Al4Sb3As (P-43m), interstitial Ti, alloy with ordered site occupancies by HSE06 (remark: a lower state may be missing; this method missed its lab check on levels) => zero-phonon line for electron capture in charge state +2 0.99 eV, E_rel (e⁻ capture at q = +2) 0.09 eV, luminescence band maximum for radiative capture of an electron by the defect with charge +2 0.90 eV, free-to-bound emission linewidth at 300 K (electron capture in charge state +2) 0.16 eV
YAl3N4 (Cm), K on Y's site, an ordered alloy by DD-RSH-CAM => zero-phonon line for electron capture in charge state 0 2.30 eV, E_rel (e⁻ capture at q = 0) 0.88 eV, mean phonon energy Eph for capture of an electron by the 0 charge state 61 meV, Huang–Rhys factor S (lower bound, electron capture, q = 0) 14.5, classical ΔEb for nonradiative electron capture at charge 0 0.57 eV, luminescence band maximum for radiative capture of an electron by the defect with charge 0 1.41 eV
GaAl7N8 (Cm), Ag on Al's site, an ordered alloy, on the 2a site with 4 N neighbours at a mean 1.90 Å by HSE06 => zero-phonon line for electron capture in charge state -1 2.82 eV, E_rel (e⁻ capture at q = -1) 0.61 eV, mean phonon energy Eph for capture of an electron by the -1 charge state 77 meV, Huang–Rhys factor S (lower bound, electron capture, q = -1) 7.9, classical ΔEb for nonradiative electron capture at charge -1 2.02 eV, luminescence band maximum for radiative capture of an electron by the defect with charge -1 2.21 eV
MgZn7Se8 (F-43m), interstitial Au, alloy with ordered site occupancies by DD-RSH-CAM (remark: a lower state may be missing; a charge may not be stable; this method missed its lab check on levels) => ZPL position for hole capture by a center of charge 0 2.82 eV, dFC (hole capture, initial charge state 0) 0.54 eV, average phonon energy for hole capture in charge state 0 21 meV, classical energy barrier for hole capture by multiphonon emission at charge 0 2.44 eV, free-to-bound emission peak (radiative hole capture, initial q = 0) 2.29 eV, emission FWHM at 300 K for hole capture in charge state 0 0.40 eV
Al2SbAs (P-4m2), Ni incorporated on the Al sublattice, alloy with ordered site occupancies by HSE06 (remark: this method missed its lab check on levels) => zero-phonon line for electron capture in charge state 0 0.99 eV, E_rel (e⁻ capture at q = 0) 0.21 eV, mean phonon energy Eph for capture of an electron by the 0 charge state 32 meV, Huang–Rhys factor S (lower bound, electron capture, q = 0) 6.6, classical ΔEb for nonradiative electron capture at charge 0 0.74 eV, luminescence band maximum for radiative capture of an electron by the defect with charge 0 0.78 eV
Al8SbAs7 (F-43m), Mn on Al's site, an ordered alloy, on the 16e site with 3 As + 1 Sb neighbours at a mean 2.49 Å by DD-RSH-CAM (remark: this method missed its lab check on levels) => zero-phonon line for electron capture in charge state 0 1.17 eV, E_rel (e⁻ capture at q = 0) 0.14 eV, mean phonon energy Eph for capture of an electron by the 0 charge state 35 meV, Huang–Rhys factor S (lower bound, electron capture, q = 0) 4.1, classical ΔEb for nonradiative electron capture at charge 0 1.85 eV, luminescence band maximum for radiative capture of an electron by the defect with charge 0 1.02 eV
InAl3P4 (P-43m), Mo incorporated on the Al sublattice, alloy with ordered site occupancies by r2SCAN with HSE06 band edges => ZPL position for hole capture by a center of charge 0 1.38 eV, dFC (hole capture, initial charge state 0) 0.21 eV, average phonon energy for hole capture in charge state 0 38 meV, lower bound on the electron–phonon coupling strength (Huang–Rhys S) for hole capture at defect charge 0 5.4, classical energy barrier for hole capture by multiphonon emission at charge 0 1.66 eV, emission FWHM at 300 K for hole capture in charge state 0 0.26 eV
B-Nb2O5, B incorporated on the Nb sublattice by r2SCAN with HSE06 band edges => zero-phonon line for electron capture in charge state +2 2.33 eV
GaAl3P4 (P-43m), Ir on Ga's site, an ordered alloy by HSE06 => zero-phonon line for electron capture in charge state +1 1.38 eV, E_rel (e⁻ capture at q = +1) 0.22 eV, mean phonon energy Eph for capture of an electron by the +1 charge state 39 meV, Huang–Rhys factor S (lower bound, electron capture, q = +1) 5.7, classical ΔEb for nonradiative electron capture at charge +1 1.49 eV, luminescence band maximum for radiative capture of an electron by the defect with charge +1 1.16 eV
MgZnO2 (Pmc21), interstitial Ag, alloy with ordered site occupancies by r2SCAN with HSE06 band edges (remark: a lower state may be missing; an unsure finite-size correction) => zero-phonon line for electron capture in charge state +2 3.25 eV, E_rel (e⁻ capture at q = +2) 0.84 eV, free-to-bound emission linewidth at 300 K (electron capture in charge state +2) 0.55 eV
MgZn3Se4 (P-43m), Rh incorporated on the Mg sublattice, alloy with ordered site occupancies by r2SCAN with HSE06 band edges => zero-phonon line for electron capture in charge state +1 1.98 eV, E_rel (e⁻ capture at q = +1) 0.31 eV, mean phonon energy Eph for capture of an electron by the +1 charge state 20 meV, Huang–Rhys factor S (lower bound, electron capture, q = +1) 16.0, classical ΔEb for nonradiative electron capture at charge +1 2.20 eV, free-to-bound emission linewidth at 300 K (electron capture in charge state +1) 0.31 eV
In3AlAs4 (P-43m), Sr incorporated on the Al sublattice, alloy with ordered site occupancies by DD-RSH-CAM (remark: this method missed its lab check on levels) => zero-phonon line for electron capture in charge state 0 0.79 eV, E_rel (e⁻ capture at q = 0) 0.12 eV, mean phonon energy Eph for capture of an electron by the 0 charge state 20 meV, Huang–Rhys factor S (lower bound, electron capture, q = 0) 6.2, classical ΔEb for nonradiative electron capture at charge 0 0.89 eV, luminescence band maximum for radiative capture of an electron by the defect with charge 0 0.67 eV
Mg3CdTe4 (P-43m), C incorporated on the Cd sublattice, alloy with ordered site occupancies by HSE06 => zero-phonon line for electron capture in charge state +1 1.73 eV, E_rel (e⁻ capture at q = +1) 0.34 eV, mean phonon energy Eph for capture of an electron by the +1 charge state 24 meV, Huang–Rhys factor S (lower bound, electron capture, q = +1) 14.2, classical ΔEb for nonradiative electron capture at charge +1 1.42 eV, luminescence band maximum for radiative capture of an electron by the defect with charge +1 1.39 eV
ferroelectric LiTaO3 (R3c), Rh incorporated on the Li sublattice by HSE06 (remark: a charge may not be stable) => ZPL position for hole capture by a center of charge +1 3.78 eV, dFC (hole capture, initial charge state +1) 1.56 eV, average phonon energy for hole capture in charge state +1 58 meV, lower bound on the electron–phonon coupling strength (Huang–Rhys S) for hole capture at defect charge +1 26.9, classical energy barrier for hole capture by multiphonon emission at charge +1 0.79 eV, free-to-bound emission peak (radiative hole capture, initial q = +1) 2.22 eV
ferroelectric LiNbO3, vanadium incorporated on the Li sublattice by HSE06 (remark: this method missed its lab check on levels) => ZPL position for hole capture by a center of charge +2 2.66 eV, dFC (hole capture, initial charge state +2) 1.20 eV, average phonon energy for hole capture in charge state +2 71 meV, lower bound on the electron–phonon coupling strength (Huang–Rhys S) for hole capture at defect charge +2 17.0, classical energy barrier for hole capture by multiphonon emission at charge +2 0.44 eV, free-to-bound emission peak (radiative hole capture, initial q = +2) 1.46 eV
InAlP2 (P-4m2), As incorporated on the In sublattice by DD-RSH-CAM => ZPL position for hole capture by a center of charge 0 1.19 eV, dFC (hole capture, initial charge state 0) 0.22 eV, average phonon energy for hole capture in charge state 0 38 meV, lower bound on the electron–phonon coupling strength (Huang–Rhys S) for hole capture at defect charge 0 5.7, classical energy barrier for hole capture by multiphonon emission at charge 0 1.11 eV, free-to-bound emission peak (radiative hole capture, initial q = 0) 0.98 eV
α-BeO, Er incorporated on the Be sublattice by HSE06 (remark: the carriers may be the host's own; this method missed its lab check on levels) => ZPL position for hole capture by a center of charge 0 7.80 eV, dFC (hole capture, initial charge state 0) 1.12 eV, average phonon energy for hole capture in charge state 0 104 meV, lower bound on the electron–phonon coupling strength (Huang–Rhys S) for hole capture at defect charge 0 10.7, classical energy barrier for hole capture by multiphonon emission at charge 0 10.01 eV, free-to-bound emission peak (radiative hole capture, initial q = 0) 6.68 eV
HfZrO4 (P-1), interstitial Pd, an ordered alloy by HSE06 (remark: a lower state may be missing; a charge may not be stable; this method missed its lab check on levels) => ZPL position for hole capture by a center of charge +1 3.02 eV, dFC (hole capture, initial charge state +1) 1.35 eV, free-to-bound emission peak (radiative hole capture, initial q = +1) 1.68 eV, emission FWHM at 300 K for hole capture in charge state +1 0.74 eV
CdI2-type HfS2, vanadium incorporated on the Hf sublattice by HSE06 (remark: this method missed its lab check on levels) => zero-phonon line for electron capture in charge state 0 1.47 eV, E_rel (e⁻ capture at q = 0) 0.47 eV, mean phonon energy Eph for capture of an electron by the 0 charge state 37 meV, Huang–Rhys factor S (lower bound, electron capture, q = 0) 12.9, classical ΔEb for nonradiative electron capture at charge 0 0.53 eV, luminescence band maximum for radiative capture of an electron by the defect with charge 0 1.00 eV
normal spinel MgAl2O4, Be incorporated on the Mg sublattice by DD-RSH-CAM => zero-phonon line for electron capture in charge state +1 7.15 eV, E_rel (e⁻ capture at q = +1) 1.93 eV, mean phonon energy Eph for capture of an electron by the +1 charge state 74 meV, Huang–Rhys factor S (lower bound, electron capture, q = +1) 26.0, classical ΔEb for nonradiative electron capture at charge +1 3.52 eV, luminescence band maximum for radiative capture of an electron by the defect with charge +1 5.21 eV
molybdenite (MoS2) (P63/mmc), interstitial Zn by DD-RSH-CAM (remark: a lower state may be missing; this method missed its lab check on levels) => zero-phonon line for electron capture in charge state +2 0.81 eV, E_rel (e⁻ capture at q = +2) 0.03 eV, luminescence band maximum for radiative capture of an electron by the defect with charge +2 0.78 eV, free-to-bound emission linewidth at 300 K (electron capture in charge state +2) 0.10 eV
rhombohedral BaTiO3 (R3m), Pt incorporated on the Ba sublattice by HSE06 => zero-phonon line for electron capture in charge state +1 2.46 eV, E_rel (e⁻ capture at q = +1) 1.11 eV, mean phonon energy Eph for capture of an electron by the +1 charge state 69 meV, Huang–Rhys factor S (lower bound, electron capture, q = +1) 16.2, classical ΔEb for nonradiative electron capture at charge +1 0.40 eV, luminescence band maximum for radiative capture of an electron by the defect with charge +1 1.34 eV
zinc-blende AlAs (F-43m), interstitial Mn by HSE06 (remark: a lower state may be missing; this method missed its lab check on levels) => ZPL position for hole capture by a center of charge +1 1.45 eV, dFC (hole capture, initial charge state +1) 0.42 eV, average phonon energy for hole capture in charge state +1 33 meV, lower bound on the electron–phonon coupling strength (Huang–Rhys S) for hole capture at defect charge +1 13.0, classical energy barrier for hole capture by multiphonon emission at charge +1 0.62 eV, free-to-bound emission peak (radiative hole capture, initial q = +1) 1.03 eV
rutile TiO2, Rh incorporated on the Ti sublattice by DD-RSH-CAM (remark: a charge may not be stable) => zero-phonon line for electron capture in charge state 0 2.70 eV, E_rel (e⁻ capture at q = 0) 0.78 eV, mean phonon energy Eph for capture of an electron by the 0 charge state 85 meV, Huang–Rhys factor S (lower bound, electron capture, q = 0) 9.1, classical ΔEb for nonradiative electron capture at charge 0 1.18 eV, luminescence band maximum for radiative capture of an electron by the defect with charge 0 1.92 eV
Si2CN4 (Aea2), vanadium incorporated on the C sublattice by DD-RSH-CAM (remark: a charge may not be stable; this method missed its lab check on levels) => ZPL position for hole capture by a center of charge -1 4.88 eV, dFC (hole capture, initial charge state -1) 1.93 eV, average phonon energy for hole capture in charge state -1 100 meV, lower bound on the electron–phonon coupling strength (Huang–Rhys S) for hole capture at defect charge -1 19.4, classical energy barrier for hole capture by multiphonon emission at charge -1 1.12 eV, free-to-bound emission peak (radiative hole capture, initial q = -1) 2.95 eV
Ga7AlAs8 (F-43m), Ru incorporated on the Al sublattice, alloy with ordered site occupancies by r2SCAN with HSE06 band edges => zero-phonon line for electron capture in charge state +1 0.76 eV
BiSbTe3 (P2/m), Pt incorporated on the Sb sublattice, alloy with ordered site occupancies by r2SCAN+rVV10 with HSE06 band edges (remark: an unsure finite-size correction; this method missed its lab check on levels) => ZPL position for hole capture by a center of charge -1 0.34 eV
Al7BN8 (Cm), interstitial Pd, alloy with ordered site occupancies by DD-RSH-CAM (remark: a lower state may be missing; this method missed its lab check on levels) => zero-phonon line for electron capture in charge state +1 3.80 eV, E_rel (e⁻ capture at q = +1) 0.85 eV, mean phonon energy Eph for capture of an electron by the +1 charge state 90 meV, Huang–Rhys factor S (lower bound, electron capture, q = +1) 9.4, classical ΔEb for nonradiative electron capture at charge +1 2.58 eV, luminescence band maximum for radiative capture of an electron by the defect with charge +1 2.96 eV
cubic BN, Nb incorporated on the B sublattice by HSE06 => ZPL position for hole capture by a center of charge 0 3.37 eV, dFC (hole capture, initial charge state 0) 0.46 eV, average phonon energy for hole capture in charge state 0 129 meV, lower bound on the electron–phonon coupling strength (Huang–Rhys S) for hole capture at defect charge 0 3.5, classical energy barrier for hole capture by multiphonon emission at charge 0 4.62 eV, free-to-bound emission peak (radiative hole capture, initial q = 0) 2.91 eV
alpha-quartz GeO2, Ce incorporated on the Ge sublattice by DD-RSH-CAM (remark: not checked against measurements) => zero-phonon line for electron capture in charge state +1 5.58 eV, E_rel (e⁻ capture at q = +1) 2.55 eV, mean phonon energy Eph for capture of an electron by the +1 charge state 44 meV, classical ΔEb for nonradiative electron capture at charge +1 0.90 eV, luminescence band maximum for radiative capture of an electron by the defect with charge +1 3.03 eV, free-to-bound emission linewidth at 300 K (electron capture in charge state +1) 0.95 eV
cubic perovskite SrTiO3, interstitial Pd by HSE06 (remark: a lower state may be missing; this method missed its lab check on levels) => ZPL position for hole capture by a center of charge +1 2.76 eV, dFC (hole capture, initial charge state +1) 1.33 eV, average phonon energy for hole capture in charge state +1 63 meV, lower bound on the electron–phonon coupling strength (Huang–Rhys S) for hole capture at defect charge +1 21.1, classical energy barrier for hole capture by multiphonon emission at charge +1 0.38 eV, free-to-bound emission peak (radiative hole capture, initial q = +1) 1.43 eV
Zn4SeS3 (P-43m), K incorporated on the Zn sublattice, alloy with ordered site occupancies by HSE06 (remark: a lower state may be missing; a charge may not be stable; not checked against measurements) => zero-phonon line for electron capture in charge state 0 2.56 eV, E_rel (e⁻ capture at q = 0) 0.38 eV, mean phonon energy Eph for capture of an electron by the 0 charge state 24 meV, classical ΔEb for nonradiative electron capture at charge 0 3.09 eV, luminescence band maximum for radiative capture of an electron by the defect with charge 0 2.18 eV, free-to-bound emission linewidth at 300 K (electron capture in charge state 0) 0.34 eV